Sc2HfC2Cl2 (space group R-3m) by r2SCAN+rVV10 → V/N 16.2 Å3/atom